Formula & Symmetry & Functional & Optical absorption per unit volume of a small spherical particle in water between 400 and 700 nm [μm²/μm³] & Optical absorption per unit volume of a small spherical particle in water between 700 and 1350 nm [μm²/μm³] \\
\hline
Zn$_{4}$Pt$_{2}$Pd$_{5}$ & C2/m & r2SCAN meta-GGA & 20 & 4.7 \\
Ce2PS & I41/amd & r2SCAN meta-GGA & 14 & 18 \\
Zr4CuP & P4/mcc & r2SCAN meta-GGA & 17 & 4.6 \\
Zr$_{3}$Hf$_{4}$ScN$_{8}$ & R$\bar{3}$m & r2SCAN meta-GGA & 67 & 0.81 \\
AuAg$_{2}$Pd & F$\bar{4}$3m & r2SCAN meta-GGA & 25 & 5.4 \\
Pd8Al & I4/mmm & r2SCAN meta-GGA & 18 & 3.4 \\
Pt$_{9}$YCa$_{2}$ & R$\bar{3}$m & r2SCAN meta-GGA & 16 & 4.1 \\
Ag$_{4}$La$_{3}$Si$_{2}$ & C2/m & r2SCAN meta-GGA & 22 & 5.3 \\